First-principles data

Mo in fcc Ir (at the Σ5 (001) twist GB), substituting for Ir, 2.71 solute atoms per nm²
functional: PBEsol + Landauer transport
remark: the same calculation in r2SCAN missed its lab check on pure metals' clean boundaries; may not be converged
segregation-induced change in GB specific resistance: 0.117 fΩ m²
RA: 0.718 fΩ m²
mean electron reflectivity: 59.4 %
area-normalised Landauer conductance, G/A: 0.8275 ×10¹⁵ S/m²

reaction Al(hfac)(CH3)2* → Al(CH3)2* + hfac* on Al/Cu-terminated θ-CuAl2(101), hfac: hexafluoroacetylacetonate
functional: harmonic transition-state theory on RPBE//rev-vdW-DF2
remark: the surface itself rearranges; no saddle, and the path may rise further
log10 of the site-normalized backward rate constant in s⁻¹ at unit coverages, 300 °C: 13.1

compressively strained SiO2/Si(001) (1.5% biaxial), Si atom (bonded to 4 Si at 2.34 to 2.56 Å; 2.1 Å from the defect's centre; 6.3 Å into the Si from the interface) at a Si vacancy (charge -2; 7.7 Å into the Si from the interface) in a stack
functional: r2SCAN ΔSCF on HSE06 geometries
remark: atoms' shifts narrowly missed their lab check; one small model of the interface; the frozen core made Si's shifts 12% too large in test molecules
E_B(Si 2p, with defect) − E_B(Si 2p, same atom without defect): -0.97 eV

reaction chd* → cyclo[CH2CHCHCHCHCH]* + H* on Ru(0001) precovered with 0.6 cymene per nm², 1.59 nm² cell, chd: 1,3-cyclohexadiene, cymene: p-cymene
functional: r2SCAN+rVV10//rev-vdW-DF2
remark: the same calculation in rev-vdW-DF2 missed its lab check on clean surfaces' barriers; the top lies below the separated reactants or products
barrier height from the adsorbed reactant to the transition state: -0.04 eV

antiferrodistortive strontium titanium trioxide, Rh_Ti, charge -1, atom: O with 1 Ti at 1.88 Å, 1 Rh at 2.00 Å and 4 Sr at 2.68 to 2.84 Å, 2.0 Å from the defect
functional: HSE06 ΔSCF on r2SCAN geometries
remark: such values missed their lab check
ΔE_B(O 1s) relative to the same site in the perfect lattice: 0.19 eV
O 1s core-level shift with respect to the site-averaged pristine bulk value: 0.19 eV

Mo (space group Im-3m), Cu-H pair (Cu on Mo's site and interstitial H), 108-site supercell, 1.68 Å apart, sharing 2 host neighbours, H beside 3 Mo
functional: PBEsol on rescaled r2SCAN geometries
remark: not checked against measurements
binding energy (positive for attraction): 0.415 eV

α-cristobalite SiO2(101) with 4.9 single Si-OH groups per nm², reaction O-Fe(iPr-amd)* + H2S → O-Fe(SH)* + HiPr-amd (co-reactant's ligand exchange; following O-H* + Fe(iPr-amd)2 → O-Fe(iPr-amd)* + HiPr-amd; the grafted Fe is bonded to one O and one OH of the surface; iPr-amd = N,N'-diisopropylacetamidinato), 1.63 nm² cell
functional: transition-state theory on RPBE//r2SCAN+rVV10
remark: r2SCAN+rVV10 missed its lab check on barriers
lg(r/s⁻¹) per free surface site, gas → TS, 1 Torr, 200 °C: 1.4
lg(r/s⁻¹) per free surface site, gas → TS, 1 Torr, 300 °C: 1.6
lg(r/s⁻¹) per free surface site, gas → TS, 1 Torr, 400 °C: 1.7
log k (base 10, s⁻¹) referenced to the adsorbed state, T = 100 °C: 9.8
log k (base 10, s⁻¹) referenced to the adsorbed state, T = 200 °C: 10.3

amorphous 2:3:1 indium-gallium-zinc oxide, O atom (bonded to 2 Ga and 1 Zn; 3.78 Å from the defect) at an O vacancy with one H 2.6 Å away (charge -1; as H on metal; the missing O was bonded to 3 In; the metals nearest to the vacant site are In at 1.5 Å, In at 2.0 Å, In at 2.3 Å, Ga at 3.1 Å and Zn at 3.2 Å)
functional: LAK on r2SCAN geometries
remark: such values missed their lab check; a learned potential made the glass; metals trap two of the electrons, and in HSE06 such forms are almost never as stable as charge +1
¹⁷O QCC (C_Q): 4.14 MHz

m-hafnium(IV) oxide, N_O-N_O, on the O site with 4 Hf neighbours at a mean 2.20 Å and the O site with 4 Hf neighbours at a mean 2.20 Å, net spin 1 μB at charge -1 and 0 μB at charge -2, in a metastable form at charge -2
functional: HISS
remark: one charge is never the lowest (negative U); the pair isn't bound at some charges; such values missed their lab check
energy released on relaxing charge state -1 from the equilibrium geometry of charge state -2 to its own: 1.12 eV
Huang–Rhys S of the final charge state -1 after a vertical transition at the geometry of charge state -2: 33
effective phonon energy at charge -1, -1/-2 configuration coordinate: 28 meV
energy released on relaxing charge state -2 from the equilibrium geometry of charge state -1 to its own: 1.27 eV
Huang–Rhys S of the final charge state -2 after a vertical transition at the geometry of charge state -1: 35
effective phonon energy at charge -2, -1/-2 configuration coordinate: 32 meV

a C vacancy near the interface of SiO2 on 4H-SiC(11-20), 5.3 Å into the 4H-SiC from interface 1, at a site bonded to 4 Si
functional: HISS
remark: one site in one model; a metastable level in HSE06; the same calculation in HSE06 missed its lab check
E(0/-1) − E_V in terms of the 4H-SiC valence band edge: 3.24 eV
E(-1/-2) − E_V in terms of the 4H-SiC valence band edge: 3.11 eV

the gas-phase dissociation V(NtBu)I3 → V(NtBu)I2 + I
functional: r2SCAN-D4//ωB97X-D3(BJ)
remark: not checked against measurements; the double hybrid and the other functionals disagree
0 K bond dissociation energy: 2.48 eV

SiC (space group P63mc), In on Si's site at the Si core of the basal 90° Shockley partial, 4H polytype, Burgers vector 1/3⟨1-100⟩, line along ⟨11-20⟩, glide plane (0001), core structure: glide set, with the double-period reconstruction, one defect per 12.3 Å of line
functional: HSE06 on r2SCAN geometries
remark: the same calculation in r2SCAN missed its lab check in Si
defect–dislocation interaction energy at defect charge q = -1, with attraction counted as positive: 1.21 eV

bare C54-TiSi2(001), Cl atom (bonded to Ti of the surface; one of 2 alike) of reacted SnCl4 (split into Cl2Sn (on Si and Ti) and 2 × Cl (on Ti)), coverage 0.64 per nm²
functional: PBEsol ΔSCF on r2SCAN+rVV10 geometries
remark: its lab check passed, but had no case like this; the thin slab distorts; the surface is metastable, as it has a lower form; other products may be lower
Cl 2p3/2 BE (vs. E_F, one-point calibration to experiment): 198.05 eV

reaction of SiF(OCH3)3 with HF to form SiF2(OCH3)2 and CH3OH in the gas phase
functional: ωB97X-D3(BJ)
reaction entropy change ΔS at 298 K and a pressure of 1 bar: 30.7 J/(mol K)
zero-point energy correction to the reaction enthalpy: 5.6 kJ mol⁻¹

amorphous 5:1:6 indium-gallium-zinc oxide, O atom (bonded to 1 In and 3 Zn; 2.40 Å from the defect) at an O vacancy with one H 2.4 Å away (charge -1; as H on metal; the missing O was bonded to 1 In and 2 Zn; the metals nearest to the vacant site are Zn at 1.5 Å, Zn at 1.6 Å, In at 2.4 Å, Zn at 2.8 Å and Zn at 2.9 Å)
functional: r²SCAN
remark: not checked against measurements; a learned potential made the glass; it may ionize in a larger cell; metals trap two of the electrons, and in HSE06 such forms are almost never as stable as charge +1; without the cell's charged background, about 0.2 eV higher per unit of positive charge; with the core hole its sign may differ
O 1s XPS binding energy shift (initial-state approximation) referenced to the mean of all O sites in the defect-free film: -0.10 eV
initial-state chemical shift of the O 1s XPS binding energy from the same atom's defect-free value: -0.22 eV

In-Zn-O in the amorphous phase (In:Zn at. ratio 1:5), Zn atom (bonded to 4 O at 1.96 to 2.05 Å), defect-free, quenched sample 4
functional: r2SCAN with semicore states
remark: such values missed their lab check; a learned potential made the glass
C_Q (e²qQ/h) of ⁶⁷Zn: -18.6 MHz